Computed values

[DFT-LDA] Ga₄AlPSb₄ [R3m, no. 160]: density of states within about 0.2 eV of the Fermi level = 0.040 states/eV per atom
[vdW-DF2] Sc₄Au₂AgGa(11-20) [R-3m, no. 166], 9.5-Å-thick slab: density of states within about 0.2 eV of the Fermi level = 1.013 states/eV per atom
[vdW-DF2] Cu2Sb2Se5 [C2/m], sheet, 2 layers: density of states within about 0.2 eV of the Fermi level = 0.682 states/eV per atom
[r2SCAN meta-GGA] Ba2PdCuP2 [P-6m2], (11-20) surface, 6.2 Å film: density of states within about 0.2 eV of the Fermi level = 0.564 states/eV per atom
[DFT-LDA] IrCo3Ni [R3m]: density of states within about 0.2 eV of the Fermi level = 1.424 states/eV per atom, spin polarisation near the Fermi level = -31.91 %, largest spin moment on one atom = 1.617 μB
[optPBE-vdW] Ba3AuAg3, (100) film, about 11 Å thick (on the ordered crystal's own axes): density of states within about 0.2 eV of the Fermi level = 0.637 states/eV per atom
[DFT (PBEsol)] Ca₂In(010) [Pnma, no. 62], 8.0-Å-thick slab: density of states within about 0.2 eV of the Fermi level = 1.001 states/eV per atom
[DFT (PBEsol)] Rb2AgNiF6 [Fm-3m], (110) surface, 8.9 Å film: density of states within about 0.2 eV of the Fermi level = 0.114 states/eV per atom, spin polarisation near the Fermi level = 95.18 %, largest spin moment on one atom = 0.873 μB
[r2SCAN+D3(BJ)] YSc₂Pd₃(110) [P4/mmm, no. 123], 9.4-Å-thick slab: density of states within about 0.2 eV of the Fermi level = 0.550 states/eV per atom
[N12-SX] β-polonium(10-10), 9.6-Å-thick slab: density of states within about 0.2 eV of the Fermi level = 0.498 states/eV per atom
[DFT (PBEsol)] Ti₂Co₂NiSi₄(11-20) [P-3m1, no. 164], 3.8-Å-thick slab: density of states within about 0.2 eV of the Fermi level = 0.689 states/eV per atom
[r2SCAN+rVV10] Ba₂IrO₃(100) [Immm, no. 71], 7.7-Å-thick slab: density of states within about 0.2 eV of the Fermi level = 0.782 states/eV per atom
[HISS] Nb6Ni7 [R-3m], (10-11) surface, 8.2 Å film: density of states within about 0.2 eV of the Fermi level = 0.737 states/eV per atom
[r2SCAN+SOC] PtAg3 [I4/mmm]: density of states within about 0.2 eV of the Fermi level = 0.291 states/eV per atom, mean Fermi velocity = 8.920 10⁵ m/s
[DFT-LDA] Nb₅Mo [P4/mmm, no. 123]: density of states within about 0.2 eV of the Fermi level = 1.186 states/eV per atom
[HSE06 hybrid DFT] Ir3RhIn4 [I4/mmm], (100) surface, 4.6 Å film (remark: doubtful): density of states within about 0.2 eV of the Fermi level = 0.571 states/eV per atom
[BEEF-vdW] TaRu₂In [Fm-3m, no. 225]: density of states within about 0.2 eV of the Fermi level = 0.159 states/eV per atom, mean Fermi velocity = 2.621 10⁵ m/s
[DFT (PBEsol)] Ta₈Nb₅(100) [P-1, no. 2], 5.2-Å-thick slab: density of states within about 0.2 eV of the Fermi level = 1.335 states/eV per atom
[r2SCAN+D3(BJ)] Cu₂InSn(100) [Pmmn, no. 59], 8.1-Å-thick slab (remark: doubtful): density of states within about 0.2 eV of the Fermi level = 0.438 states/eV per atom
[HSE06 hybrid DFT] PdTa₂Te₆ [C2/m, no. 12], freestanding sheet, 2 layers thick: density of states within about 0.2 eV of the Fermi level = 0.154 states/eV per atom
[DFT (PBEsol)] TiTaMo2 [P4mm], (110) surface, 8.9 Å film: density of states within about 0.2 eV of the Fermi level = 1.032 states/eV per atom
[DFT-LDA] Fe₂Al(001) [I4₁/amd, no. 141], 22.3-Å-thick slab: density of states within about 0.2 eV of the Fermi level = 0.869 states/eV per atom, spin polarisation near the Fermi level = -47.15 %, largest spin moment on one atom = 2.281 μB
[HSE06 hybrid DFT] Fe₄CoPt₃ [I4/mmm, no. 139] (remark: doubtful: the cells may be in different spin or electronic states, so their differences needn't come from the stated change): density of states within about 0.2 eV of the Fermi level = 0.258 states/eV per atom, spin polarisation near the Fermi level = -30.57 %, largest spin moment on one atom = 3.530 μB
[r2SCAN meta-GGA] Rh2NiSn [Fm-3m], (110) surface, 6.5 Å film: density of states within about 0.2 eV of the Fermi level = 0.640 states/eV per atom, spin polarisation near the Fermi level = -49.40 %, largest spin moment on one atom = 1.047 μB
[DFT (PBEsol)] MgNi5, (010) film, about 11 Å thick, with Pt for the outermost Ni: density of states within about 0.2 eV of the Fermi level = 1.115 states/eV per atom, spin polarisation near the Fermi level = -49.49 %, largest spin moment on one atom = 0.515 μB
[r2SCAN+rVV10] NiCu2Si [I-4m2], (100) surface, 7.2 Å film: density of states within about 0.2 eV of the Fermi level = 0.411 states/eV per atom
[DFT-LDA] NiAlGe [F-43m, no. 216]: density of states within about 0.2 eV of the Fermi level = 0.340 states/eV per atom, mean Fermi velocity = 9.013 10⁵ m/s
[r2SCAN+rVV10] RhNi₄Cu₄(110) [I4/mmm, no. 139], 10.7-Å-thick slab: density of states within about 0.2 eV of the Fermi level = 0.994 states/eV per atom, spin polarisation near the Fermi level = -59.75 %, largest spin moment on one atom = 0.848 μB
[HSE06 hybrid DFT] Ti₂TaMo₆ [C2/m, no. 12]: density of states within about 0.2 eV of the Fermi level = 0.692 states/eV per atom
[r2SCAN meta-GGA] SrAgZn₂In(100) [Imm2, no. 44], 8.7-Å-thick slab: density of states within about 0.2 eV of the Fermi level = 0.536 states/eV per atom
[r2SCAN meta-GGA] Nb₂Co₃Sn(10-10) [P6₃/mmc, no. 194], 8.6-Å-thick slab: density of states within about 0.2 eV of the Fermi level = 1.143 states/eV per atom
[r2SCAN+SOC] NbRu2RhAl2 [P4mm], (110) surface, 6.5 Å film: density of states within about 0.2 eV of the Fermi level = 0.672 states/eV per atom